SnSi2O6 (C2/c, No. 15) | r²SCAN | shear modulus: 66 GPa | Young's modulus: 165 GPa
LiHf2H6 (I4/mmm) | r²SCAN | shear modulus: 46 GPa | Young's modulus: 118 GPa
Tb5AsS5 (C2/m, No. 12) | r²SCAN | shear modulus: 49.4 GPa | Young's modulus: 123 GPa
U2V2O11 (P21/c, No. 14) | r²SCAN | shear modulus: 21 GPa | Young's modulus: 55 GPa
Fe6Ge2B (P-62m, No. 189) | r²SCAN | shear modulus: 86 GPa | Young's modulus: 222 GPa
Hg3Ga2Se6 (R3, No. 146) | r2SCAN+rVV10 | shear modulus: 14 GPa | Young's modulus: 38 GPa
LaMnRhSi2 (I-4m2, No. 119) | r²SCAN | shear modulus: 75 GPa | Young's modulus: 186 GPa
Cr (Pm-3n, No. 223) | r²SCAN | shear modulus: 124 GPa | Young's modulus: 323 GPa; vs experiment: Cr (bcc, Im-3m): shear modulus 115.3 GPa, Young's modulus 290 GPa (293 K)
Hf6O (R-3, No. 148) | r²SCAN | shear modulus: 78 GPa | Young's modulus: 197 GPa
ZnFe(CO3)2 (R-3) | r2SCAN+U | shear modulus: 50 GPa | Young's modulus: 133 GPa
NbCoSn half-Heusler | r²SCAN | shear modulus: 86 GPa | Young's modulus: 220 GPa
ZrTi2Ga4 (I4/mmm) | r²SCAN | shear modulus: 77 GPa | Young's modulus: 191 GPa
Sr2O(CN2) (Pnma, No. 62) | r²SCAN | shear modulus: 25 GPa | Young's modulus: 66 GPa
Al2BiP (I-42d) | r2SCAN+rVV10 | shear modulus: 37 GPa | Young's modulus: 94 GPa
monoclinic NiCo2Se4 | r²SCAN | shear modulus: 47 GPa | Young's modulus: 117 GPa
Ti3ON3 (Cmcm, No. 63) | r²SCAN | shear modulus: 149 GPa | Young's modulus: 375 GPa
Ca2P2S6 (P21/c, No. 14) | r2SCAN+rVV10 | shear modulus: 22 GPa | Young's modulus: 56 GPa
FeCo3Al2 (P-3m1, No. 164) | r²SCAN | shear modulus: 118 GPa | Young's modulus: 294 GPa
AcAs (Fm-3m) | r²SCAN | shear modulus: 41 GPa | Young's modulus: 101 GPa
AcGaO3 (Pm-3m, No. 221) | r²SCAN | shear modulus: 113 GPa | Young's modulus: 283 GPa
InAsSe (Pnma, No. 62) | r2SCAN+rVV10 | shear modulus: 13 GPa | Young's modulus: 33 GPa
GeAs2Te4 (R-3m, No. 166) | r2SCAN+rVV10 | shear modulus: 22.5 GPa | Young's modulus: 56.1 GPa
ordered CdTe0.2S0.8 (I-4m2, No. 119) | r2SCAN+rVV10 | shear modulus: 15 GPa | Young's modulus: 41 GPa
Fe14CoAl (Cmmm, No. 65) | r²SCAN | shear modulus: 79 GPa | Young's modulus: 206 GPa